Relaxed structures from a DFT study of interstitial He at the 1/2⟨110⟩ edge dislocation in Ni (Fm-3m)

They can include metastable forms and reference structures, such as a clean host or a free molecule. Learned potentials proposed many of the starting structures, and made any amorphous part.

The defect in the dipole's cell (HeNi744, net moment 478.1 μB), relaxed in RPBE with the first 504 atoms held:
745
Lattice="39.1815 0 0 0.065 24.6281 2.177 0 0 8.7077" pbc="T T T"
Ni 5.108 1.244 0.644
Ni 7.734 1.296 0.631
Ni 10.379 1.299 0.629
Ni 13.014 1.258 0.639
Ni 28.683 6.847 0.636
Ni 23.668 6.92 0.636
Ni 26.174 6.865 0.636
Ni 31.193 6.863 0.636
Ni 33.701 6.915 0.635
Ni 21.172 7.009 0.636
Ni 36.202 7.001 0.634
Ni 18.698 7.128 0.649
Ni 38.684 7.111 0.64
Ni 20.858 0.911 0.698
Ni 18.248 1.038 0.679
Ni 39.068 1.021 0.682
Ni 2.495 1.144 0.663
Ni 15.633 1.165 0.658
Ni 1.95 7.242 0.672
Ni 16.267 7.271 0.694
Ni 4.35 7.377 0.751
Ni 13.881 7.39 0.792
Ni 6.726 7.414 0.866
Ni 9.112 7.386 0.933
Ni 11.504 7.396 0.901
Ni 17.029 3.124 1.344
Ni 3.725 3.226 1.322
Ni 14.4 3.247 1.309
Ni 6.372 3.305 1.284
Ni 9.052 3.316 1.261
Ni 11.738 3.307 1.273
Ni 22.227 2.881 1.39
Ni 19.637 2.994 1.37
Ni 37.691 2.981 1.375
Ni 1.107 3.103 1.352
Ni 24.971 8.947 1.364
Ni 27.45 8.913 1.356
Ni 29.931 8.911 1.356
Ni 32.411 8.943 1.363
Ni 22.498 9.021 1.375
Ni 34.887 9.013 1.372
Ni 20.04 9.131 1.393
Ni 37.35 9.117 1.386
Ni 0.614 9.246 1.412
Ni 17.6 9.268 1.424
Ni 20.211 15.354 1.45
Ni 3.046 9.382 1.454
Ni 15.171 9.404 1.471
Ni 5.475 9.473 1.51
Ni 12.743 9.474 1.529
Ni 0.458 15.472 1.48
Ni 17.768 15.489 1.479
Ni 2.919 15.581 1.495
Ni 15.308 15.595 1.495
Ni 5.393 15.655 1.505
Ni 7.874 15.692 1.512
Ni 10.355 15.694 1.513
Ni 12.835 15.663 1.506
Ni 7.901 9.487 1.557
Ni 10.321 9.48 1.565
Ni 7.706 5.32 1.839
Ni 10.4 5.315 1.826
Ni 4.979 5.29 1.928
Ni 13.115 5.297 1.888
Ni 18.449 5.08 2.047
Ni 2.304 5.186 2.016
Ni 15.824 5.208 1.991
Ni 26.131 4.813 2.101
Ni 28.675 4.793 2.104
Ni 31.219 4.811 2.102
Ni 23.583 4.872 2.093
Ni 33.765 4.868 2.095
Ni 21.026 4.964 2.076
Ni 36.318 4.956 2.081
Ni 38.884 5.065 2.058
Ni 23.775 11.042 2.103
Ni 21.322 11.14 2.126
Ni 36.073 11.129 2.122
Ni 38.519 11.255 2.146
Ni 6.521 23.87 2.143
Ni 9.123 23.899 2.14
Ni 11.729 23.88 2.143
Ni 18.88 11.273 2.152
Ni 1.777 11.389 2.175
Ni 16.441 11.41 2.183
Ni 4.22 11.498 2.208
Ni 13.998 11.509 2.219
Ni 6.668 11.551 2.242
Ni 19.109 17.493 2.223
Ni 1.602 17.592 2.234
Ni 16.632 17.608 2.233
Ni 4.101 17.68 2.233
Ni 6.608 17.737 2.232
Ni 11.627 17.743 2.233
Ni 14.134 17.693 2.233
Ni 9.118 17.758 2.233
Ni 19.539 23.582 2.188
Ni 1.325 23.69 2.171
Ni 16.931 23.709 2.169
Ni 3.924 23.797 2.155
Ni 14.329 23.814 2.152
Ni 9.111 11.559 2.261
Ni 11.552 11.55 2.251
Ni 1.19 1.083 2.85
Ni 16.941 1.103 2.846
Ni 3.801 1.199 2.83
Ni 14.324 1.217 2.825
Ni 6.419 1.277 2.813
Ni 9.055 1.302 2.806
Ni 11.7 1.285 2.81
Ni 29.938 6.85 2.813
Ni 24.92 6.888 2.813
Ni 27.428 6.852 2.813
Ni 32.447 6.885 2.813
Ni 22.418 6.961 2.812
Ni 34.953 6.954 2.812
Ni 19.931 7.065 2.817
Ni 37.446 7.053 2.812
Ni 0.732 7.174 2.829
Ni 17.476 7.196 2.843
Ni 19.554 0.973 2.865
Ni 3.156 7.313 2.882
Ni 15.07 7.342 2.914
Ni 20.15 13.279 2.883
Ni 0.512 13.399 2.909
Ni 17.709 13.417 2.911
Ni 2.961 13.516 2.931
Ni 15.26 13.531 2.935
Ni 5.305 19.762 2.947
Ni 7.85 19.805 2.942
Ni 10.393 19.809 2.942
Ni 12.938 19.773 2.947
Ni 5.539 7.412 2.986
Ni 12.693 7.405 3.028
Ni 5.42 13.593 2.951
Ni 7.882 13.627 2.967
Ni 10.342 13.628 2.97
Ni 12.802 13.6 2.956
Ni 18.051 19.599 2.978
Ni 2.755 19.685 2.958
Ni 15.489 19.701 2.958
Ni 7.917 7.398 3.088
Ni 10.31 7.385 3.107
Ni 7.709 3.316 3.446
Ni 10.396 3.313 3.439
Ni 38.988 3.041 3.541
Ni 18.335 3.058 3.535
Ni 2.413 3.166 3.515
Ni 15.718 3.189 3.505
Ni 5.044 3.275 3.48
Ni 13.074 3.287 3.467
Ni 26.21 8.926 3.536
Ni 28.69 8.908 3.532
Ni 31.171 8.923 3.536
Ni 23.733 8.979 3.546
Ni 33.65 8.973 3.544
Ni 23.518 2.835 3.574
Ni 20.934 2.935 3.558
Ni 36.397 2.925 3.561
Ni 21.267 9.072 3.56
Ni 36.121 9.061 3.555
Ni 18.818 9.197 3.583
Ni 38.576 9.179 3.574
Ni 1.832 9.315 3.608
Ni 16.385 9.34 3.623
Ni 18.992 15.424 3.644
Ni 3.975 21.765 3.647
Ni 6.55 21.832 3.638
Ni 11.697 21.841 3.638
Ni 14.274 21.78 3.647
Ni 9.123 21.859 3.636
Ni 4.26 9.437 3.658
Ni 13.957 9.45 3.677
Ni 6.689 9.487 3.714
Ni 9.111 9.482 3.743
Ni 11.531 9.481 3.729
Ni 1.686 15.53 3.666
Ni 16.54 15.546 3.665
Ni 4.155 15.623 3.677
Ni 14.072 15.634 3.678
Ni 6.633 15.678 3.686
Ni 9.115 15.697 3.69
Ni 11.595 15.683 3.687
Ni 19.453 21.563 3.685
Ni 1.394 21.666 3.663
Ni 16.857 21.684 3.663
Ni 9.055 5.318 4.001
Ni 11.751 5.312 4.023
Ni 6.346 5.315 4.052
Ni 14.48 5.262 4.12
Ni 19.742 5.019 4.241
Ni 37.598 5.008 4.248
Ni 0.997 5.125 4.218
Ni 17.145 5.144 4.201
Ni 3.63 5.245 4.156
Ni 24.858 4.838 4.275
Ni 27.404 4.798 4.28
Ni 29.947 4.797 4.28
Ni 32.491 4.835 4.277
Ni 22.306 4.915 4.263
Ni 35.04 4.909 4.266
Ni 22.548 11.086 4.291
Ni 20.1 11.204 4.315
Ni 37.297 11.19 4.31
Ni 0.557 11.322 4.337
Ni 17.661 11.343 4.344
Ni 2.625 23.747 4.339
Ni 5.222 23.839 4.325
Ni 15.63 23.765 4.337
Ni 7.821 23.89 4.318
Ni 10.426 23.895 4.318
Ni 13.029 23.852 4.323
Ni 2.998 11.449 4.368
Ni 5.444 11.532 4.402
Ni 12.774 11.536 4.413
Ni 15.22 11.467 4.377
Ni 7.89 11.559 4.431
Ni 10.331 11.557 4.436
Ni 2.849 17.64 4.411
Ni 17.874 17.554 4.407
Ni 5.354 17.713 4.409
Ni 12.881 17.723 4.41
Ni 15.385 17.654 4.41
Ni 7.863 17.752 4.409
Ni 10.373 17.755 4.41
Ni 18.234 23.647 4.355
Ni 39.206 23.63 4.357
Ni 18.248 1.038 5.032
Ni 39.068 1.021 5.036
Ni 2.495 1.144 5.017
Ni 5.109 1.244 4.998
Ni 15.633 1.165 5.012
Ni 7.734 1.296 4.985
Ni 10.379 1.299 4.983
Ni 13.014 1.258 4.993
Ni 28.683 6.847 4.99
Ni 23.668 6.92 4.989
Ni 26.174 6.865 4.99
Ni 31.193 6.863 4.99
Ni 33.701 6.915 4.989
Ni 21.172 7.009 4.99
Ni 36.202 7.001 4.988
Ni 18.698 7.128 5.003
Ni 38.684 7.111 4.994
Ni 1.95 7.242 5.026
Ni 16.267 7.271 5.048
Ni 21.369 13.211 5.044
Ni 20.858 0.911 5.052
Ni 4.35 7.376 5.105
Ni 13.881 7.39 5.146
Ni 18.93 13.349 5.075
Ni 38.473 13.333 5.073
Ni 1.735 13.461 5.097
Ni 16.486 13.479 5.1
Ni 4.189 13.56 5.118
Ni 6.651 13.615 5.137
Ni 9.112 13.63 5.148
Ni 11.572 13.618 5.142
Ni 14.032 13.571 5.123
Ni 1.477 19.636 5.143
Ni 4.031 19.727 5.128
Ni 14.212 19.741 5.128
Ni 16.768 19.653 5.144
Ni 6.578 19.788 5.12
Ni 9.122 19.812 5.119
Ni 11.665 19.796 5.121
Ni 6.726 7.414 5.22
Ni 19.341 19.54 5.171
Ni 9.112 7.386 5.287
Ni 11.504 7.395 5.255
Ni 6.372 3.305 5.638
Ni 9.051 3.316 5.615
Ni 11.738 3.307 5.626
Ni 22.227 2.881 5.744
Ni 19.637 2.994 5.724
Ni 37.691 2.981 5.728
Ni 1.107 3.103 5.706
Ni 17.029 3.124 5.698
Ni 3.725 3.226 5.675
Ni 14.4 3.247 5.663
Ni 24.971 8.947 5.717
Ni 27.45 8.913 5.71
Ni 29.931 8.911 5.71
Ni 32.411 8.943 5.716
Ni 22.498 9.021 5.729
Ni 34.887 9.013 5.726
Ni 20.04 9.131 5.746
Ni 37.35 9.117 5.739
Ni 0.614 9.246 5.765
Ni 17.6 9.268 5.778
Ni 3.046 9.382 5.808
Ni 15.171 9.404 5.825
Ni 20.211 15.354 5.804
Ni 0.458 15.472 5.834
Ni 17.768 15.489 5.833
Ni 2.919 15.581 5.849
Ni 15.308 15.595 5.849
Ni 18.153 21.625 5.85
Ni 2.686 21.719 5.832
Ni 15.564 21.736 5.831
Ni 5.263 21.803 5.819
Ni 12.985 21.815 5.818
Ni 7.837 21.851 5.813
Ni 10.41 21.855 5.814
Ni 5.475 9.473 5.864
Ni 7.901 9.487 5.911
Ni 10.321 9.48 5.919
Ni 12.743 9.474 5.883
Ni 5.393 15.655 5.858
Ni 7.874 15.692 5.866
Ni 10.355 15.694 5.867
Ni 12.835 15.663 5.86
Ni 7.706 5.32 6.193
Ni 10.4 5.315 6.18
Ni 13.115 5.297 6.241
Ni 15.824 5.208 6.345
Ni 4.98 5.29 6.282
Ni 23.583 4.872 6.447
Ni 33.765 4.868 6.449
Ni 21.026 4.964 6.43
Ni 36.318 4.956 6.435
Ni 18.449 5.08 6.401
Ni 38.884 5.065 6.412
Ni 2.304 5.186 6.37
Ni 26.131 4.813 6.455
Ni 28.675 4.793 6.458
Ni 31.219 4.811 6.456
Ni 23.775 11.042 6.457
Ni 21.322 11.14 6.479
Ni 36.073 11.129 6.476
Ni 18.88 11.273 6.506
Ni 38.519 11.255 6.5
Ni 1.777 11.389 6.529
Ni 16.441 11.41 6.537
Ni 19.539 23.582 6.542
Ni 1.325 23.69 6.525
Ni 16.931 23.709 6.523
Ni 3.924 23.797 6.508
Ni 14.329 23.814 6.506
Ni 6.521 23.87 6.497
Ni 9.123 23.899 6.494
Ni 11.729 23.88 6.496
Ni 4.22 11.498 6.562
Ni 13.998 11.509 6.572
Ni 6.668 11.551 6.596
Ni 9.111 11.559 6.614
Ni 11.552 11.55 6.605
Ni 19.109 17.493 6.577
Ni 1.602 17.592 6.588
Ni 16.632 17.608 6.587
Ni 4.101 17.68 6.587
Ni 6.608 17.737 6.586
Ni 11.627 17.743 6.587
Ni 14.134 17.693 6.587
Ni 9.118 17.758 6.587
Ni 19.554 0.973 7.219
Ni 1.19 1.083 7.204
Ni 16.941 1.103 7.2
Ni 3.801 1.199 7.184
Ni 14.324 1.217 7.179
Ni 6.419 1.277 7.167
Ni 9.056 1.302 7.16
Ni 11.699 1.285 7.164
Ni 29.938 6.85 7.167
Ni 24.92 6.888 7.167
Ni 27.428 6.852 7.167
Ni 32.447 6.885 7.167
Ni 22.418 6.961 7.166
Ni 34.953 6.954 7.166
Ni 19.931 7.065 7.171
Ni 37.446 7.053 7.167
Ni 0.732 7.174 7.183
Ni 17.476 7.196 7.197
Ni 3.156 7.313 7.236
Ni 20.15 13.279 7.237
Ni 15.07 7.342 7.268
Ni 5.539 7.412 7.34
Ni 0.512 13.399 7.263
Ni 17.709 13.417 7.265
Ni 2.961 13.516 7.285
Ni 15.26 13.531 7.289
Ni 5.42 13.593 7.305
Ni 7.882 13.627 7.321
Ni 10.342 13.628 7.324
Ni 12.802 13.6 7.31
Ni 18.051 19.599 7.332
Ni 2.755 19.685 7.312
Ni 15.489 19.701 7.312
Ni 5.305 19.762 7.3
Ni 7.85 19.805 7.296
Ni 10.393 19.809 7.296
Ni 12.938 19.773 7.301
Ni 7.917 7.398 7.442
Ni 12.694 7.405 7.382
Ni 10.31 7.385 7.461
Ni 5.044 3.275 7.834
Ni 7.709 3.316 7.8
Ni 10.396 3.314 7.793
Ni 13.074 3.287 7.821
Ni 23.518 2.835 7.928
Ni 20.934 2.935 7.912
Ni 36.397 2.925 7.915
Ni 38.988 3.041 7.895
Ni 18.335 3.058 7.889
Ni 2.413 3.167 7.869
Ni 15.718 3.19 7.859
Ni 26.21 8.926 7.89
Ni 28.69 8.908 7.886
Ni 31.171 8.923 7.89
Ni 23.733 8.979 7.9
Ni 33.65 8.973 7.898
Ni 21.267 9.072 7.914
Ni 36.121 9.061 7.909
Ni 18.818 9.197 7.937
Ni 38.576 9.179 7.928
Ni 1.832 9.315 7.962
Ni 16.385 9.34 7.977
Ni 4.26 9.437 8.012
Ni 13.957 9.45 8.031
Ni 18.992 15.424 7.998
Ni 1.686 15.53 8.02
Ni 16.54 15.546 8.019
Ni 4.155 15.623 8.031
Ni 14.072 15.634 8.032
Ni 6.633 15.678 8.04
Ni 9.115 15.697 8.045
Ni 11.595 15.683 8.042
Ni 19.453 21.563 8.038
Ni 1.394 21.666 8.017
Ni 16.857 21.684 8.016
Ni 3.975 21.765 8.001
Ni 6.55 21.832 7.992
Ni 11.697 21.841 7.992
Ni 14.274 21.78 8.001
Ni 9.123 21.859 7.99
Ni 6.689 9.487 8.068
Ni 9.111 9.482 8.098
Ni 11.531 9.481 8.083
Ni 6.346 5.315 8.406
Ni 9.054 5.318 8.355
Ni 11.751 5.312 8.377
Ni 3.63 5.245 8.51
Ni 14.48 5.262 8.474
Ni 24.858 4.838 8.629
Ni 27.404 4.798 8.634
Ni 29.947 4.797 8.635
Ni 32.491 4.835 8.631
Ni 22.306 4.915 8.617
Ni 35.04 4.909 8.62
Ni 19.742 5.019 8.595
Ni 37.598 5.008 8.602
Ni 0.997 5.125 8.572
Ni 17.145 5.144 8.556
Ni 22.548 11.086 8.645
Ni 20.1 11.204 8.669
Ni 37.297 11.19 8.664
Ni 0.557 11.322 8.691
Ni 17.661 11.343 8.698
Ni 2.998 11.449 8.722
Ni 15.22 11.467 8.731
Ni 18.234 23.647 8.709
Ni 39.206 23.63 8.711
Ni 2.625 23.747 8.694
Ni 5.222 23.839 8.679
Ni 15.63 23.765 8.691
Ni 7.821 23.89 8.672
Ni 10.426 23.895 8.672
Ni 13.029 23.852 8.677
Ni 5.444 11.532 8.757
Ni 12.774 11.536 8.767
Ni 7.89 11.559 8.785
Ni 10.331 11.557 8.79
Ni 2.85 17.64 8.765
Ni 17.874 17.554 8.761
Ni 5.354 17.713 8.763
Ni 12.881 17.723 8.764
Ni 15.385 17.654 8.764
Ni 7.863 17.752 8.763
Ni 10.373 17.755 8.764
Ni 21.369 13.211 9.398
Ni 18.93 13.349 9.429
Ni 38.473 13.333 9.427
Ni 1.735 13.461 9.452
Ni 16.486 13.479 9.454
Ni 4.189 13.56 9.472
Ni 6.651 13.615 9.491
Ni 9.112 13.63 9.502
Ni 11.572 13.618 9.496
Ni 14.032 13.571 9.477
Ni 19.341 19.54 9.525
Ni 1.477 19.636 9.497
Ni 4.031 19.727 9.482
Ni 14.212 19.741 9.482
Ni 16.768 19.653 9.498
Ni 6.578 19.788 9.475
Ni 9.121 19.812 9.473
Ni 11.665 19.796 9.475
Ni 18.153 21.625 10.204
Ni 2.686 21.719 10.186
Ni 15.564 21.736 10.185
Ni 5.263 21.803 10.173
Ni 12.985 21.815 10.173
Ni 7.837 21.851 10.168
Ni 10.41 21.855 10.168
Ni 26.062 0.728 0.715
Ni 28.666 0.695 0.712
Ni 31.264 0.715 0.706
Ni 23.456 0.808 0.714
Ni 33.863 0.801 0.697
Ni 36.465 0.909 0.692
Ni 27.48 15.099 1.336
Ni 29.896 15.083 1.334
Ni 27.385 2.749 1.403
Ni 29.955 2.745 1.402
Ni 24.81 2.798 1.399
Ni 32.525 2.791 1.396
Ni 35.103 2.878 1.387
Ni 25.061 15.126 1.37
Ni 32.33 15.108 1.376
Ni 22.637 15.218 1.416
Ni 34.759 15.222 1.415
Ni 37.192 15.346 1.453
Ni 26.31 17.181 2.039
Ni 28.695 17.201 1.986
Ni 26.231 10.983 2.088
Ni 28.693 10.963 2.083
Ni 31.157 10.978 2.091
Ni 33.619 11.033 2.105
Ni 31.049 17.118 2.055
Ni 23.938 17.226 2.126
Ni 33.449 17.227 2.121
Ni 21.546 17.356 2.195
Ni 35.864 17.357 2.184
Ni 38.311 17.477 2.216
Ni 27.399 23.291 2.217
Ni 30.049 23.279 2.198
Ni 32.683 23.346 2.194
Ni 24.755 23.365 2.226
Ni 22.143 23.463 2.21
Ni 35.306 23.464 2.186
Ni 37.91 23.579 2.182
Ni 27.471 13.03 2.804
Ni 29.914 13.022 2.805
Ni 25.028 13.066 2.825
Ni 32.364 13.054 2.83
Ni 32.034 19.189 2.788
Ni 27.356 0.715 2.897
Ni 29.969 0.697 2.888
Ni 24.753 0.77 2.895
Ni 32.562 0.752 2.877
Ni 22.154 0.859 2.884
Ni 35.165 0.855 2.872
Ni 37.769 0.967 2.865
Ni 34.811 13.147 2.854
Ni 22.586 13.151 2.854
Ni 37.251 13.27 2.883
Ni 34.404 19.36 2.966
Ni 20.626 19.478 3.013
Ni 36.89 19.474 2.962
Ni 0.228 19.583 2.964
Ni 23.247 19.361 3.082
Ni 25.899 19.293 3.189
Ni 28.461 19.265 3.204
Ni 26.269 15.104 3.526
Ni 28.684 15.085 3.501
Ni 31.109 15.081 3.534
Ni 28.671 2.741 3.581
Ni 26.095 2.773 3.581
Ni 31.24 2.762 3.577
Ni 33.812 2.831 3.568
Ni 23.847 15.162 3.57
Ni 33.546 15.152 3.57
Ni 21.424 15.285 3.612
Ni 35.972 15.286 3.613
Ni 38.412 15.41 3.645
Ni 32.804 21.336 3.708
Ni 22.047 21.44 3.716
Ni 35.43 21.456 3.684
Ni 38.008 21.561 3.673
Ni 24.662 21.343 3.754
Ni 27.313 21.304 3.777
Ni 29.95 21.355 3.751
He 30.71 19.352 3.873
Ni 29.846 17.12 4.217
Ni 27.486 17.183 4.184
Ni 25.002 11.006 4.273
Ni 27.462 10.969 4.261
Ni 29.925 10.966 4.262
Ni 32.389 10.999 4.275
Ni 34.847 11.079 4.291
Ni 32.25 17.142 4.261
Ni 25.117 17.185 4.257
Ni 22.744 17.285 4.343
Ni 34.638 17.299 4.342
Ni 20.332 17.426 4.39
Ni 37.076 17.419 4.382
Ni 0.361 17.534 4.403
Ni 26.059 23.339 4.407
Ni 28.688 23.314 4.412
Ni 31.371 23.293 4.375
Ni 23.445 23.412 4.397
Ni 34.003 23.411 4.367
Ni 20.838 23.523 4.377
Ni 36.613 23.526 4.364
Ni 36.465 0.908 5.046
Ni 26.25 13.042 4.989
Ni 28.692 13.022 4.978
Ni 31.14 13.031 4.995
Ni 23.807 13.101 5.016
Ni 33.588 13.096 5.02
Ni 36.03 13.208 5.046
Ni 26.052 0.738 5.076
Ni 28.669 0.688 5.066
Ni 31.265 0.714 5.059
Ni 23.454 0.809 5.069
Ni 33.861 0.797 5.051
Ni 35.596 19.421 5.142
Ni 38.132 19.53 5.142
Ni 33.009 19.289 5.186
Ni 21.929 19.417 5.219
Ni 24.584 19.315 5.315
Ni 27.281 19.277 5.415
Ni 35.102 2.876 5.74
Ni 25.059 15.123 5.724
Ni 27.479 15.094 5.689
Ni 29.898 15.076 5.7
Ni 32.327 15.111 5.73
Ni 29.852 19.23 5.663
Ni 27.386 2.747 5.757
Ni 29.956 2.743 5.755
Ni 24.807 2.8 5.756
Ni 32.525 2.79 5.75
Ni 22.636 15.217 5.77
Ni 34.754 15.223 5.771
Ni 37.19 15.347 5.807
Ni 0.112 21.615 5.847
Ni 31.427 21.243 5.886
Ni 25.988 21.307 5.943
Ni 23.354 21.383 5.911
Ni 34.104 21.387 5.857
Ni 20.747 21.502 5.877
Ni 36.714 21.507 5.856
Ni 28.65 21.299 5.961
Ni 26.232 10.983 6.442
Ni 28.693 10.964 6.437
Ni 31.157 10.978 6.446
Ni 26.298 17.178 6.389
Ni 28.666 17.171 6.367
Ni 31.058 17.155 6.381
Ni 33.619 11.035 6.46
Ni 23.933 17.223 6.48
Ni 33.428 17.227 6.486
Ni 21.544 17.356 6.549
Ni 35.85 17.359 6.538
Ni 32.68 23.343 6.54
Ni 35.305 23.463 6.542
Ni 37.911 23.579 6.538
Ni 38.306 17.477 6.57
Ni 27.37 23.316 6.592
Ni 30.052 23.27 6.559
Ni 24.751 23.367 6.581
Ni 22.143 23.463 6.564
Ni 27.368 0.698 7.244
Ni 29.967 0.691 7.239
Ni 32.561 0.75 7.232
Ni 22.155 0.858 7.238
Ni 35.163 0.852 7.224
Ni 37.767 0.965 7.218
Ni 27.472 13.03 7.158
Ni 29.916 13.024 7.162
Ni 25.029 13.065 7.179
Ni 32.364 13.06 7.184
Ni 34.81 13.15 7.21
Ni 22.586 13.151 7.208
Ni 37.251 13.269 7.236
Ni 24.755 0.767 7.25
Ni 34.298 19.36 7.301
Ni 36.86 19.473 7.314
Ni 0.217 19.582 7.318
Ni 23.25 19.36 7.436
Ni 20.627 19.478 7.367
Ni 25.932 19.288 7.542
Ni 31.568 19.26 7.47
Ni 28.588 19.261 7.68
Ni 28.671 2.738 7.933
Ni 26.1 2.766 7.932
Ni 31.239 2.761 7.93
Ni 33.812 2.83 7.922
Ni 26.271 15.103 7.879
Ni 28.69 15.091 7.866
Ni 31.112 15.095 7.886
Ni 23.848 15.162 7.924
Ni 33.542 15.162 7.928
Ni 21.425 15.285 7.966
Ni 35.972 15.284 7.966
Ni 38.413 15.409 7.998
Ni 32.789 21.325 8.03
Ni 35.409 21.444 8.033
Ni 38.002 21.558 8.027
Ni 30.085 21.213 8.084
Ni 24.668 21.336 8.104
Ni 27.313 21.293 8.134
Ni 22.049 21.439 8.07
Ni 27.487 17.17 8.542
Ni 29.876 17.185 8.529
Ni 25.002 11.006 8.627
Ni 27.462 10.969 8.615
Ni 29.925 10.967 8.617
Ni 32.389 11.001 8.629
Ni 34.847 11.079 8.644
Ni 25.121 17.188 8.611
Ni 32.243 17.168 8.627
Ni 22.746 17.285 8.697
Ni 34.644 17.298 8.684
Ni 20.332 17.426 8.744
Ni 37.08 17.416 8.731
Ni 28.731 23.265 8.739
Ni 31.368 23.295 8.724
Ni 33.994 23.402 8.72
Ni 20.839 23.522 8.73
Ni 36.608 23.52 8.715
Ni 0.363 17.533 8.756
Ni 26.063 23.332 8.763
Ni 23.447 23.41 8.751
Ni 26.25 13.044 9.343
Ni 28.692 13.022 9.333
Ni 31.14 13.036 9.347
Ni 23.807 13.103 9.37
Ni 33.589 13.097 9.374
Ni 36.032 13.206 9.399
Ni 33.094 19.297 9.426
Ni 35.611 19.416 9.483
Ni 38.136 19.528 9.493
Ni 21.93 19.417 9.573
Ni 24.581 19.316 9.662
Ni 27.253 19.272 9.748
Ni 30.096 19.248 9.766
Ni 31.452 21.266 10.229
Ni 34.103 21.387 10.222
Ni 20.747 21.502 10.23
Ni 36.713 21.504 10.207
Ni 0.112 21.615 10.199
Ni 28.708 21.236 10.276
Ni 25.989 21.305 10.299
Ni 23.355 21.383 10.264
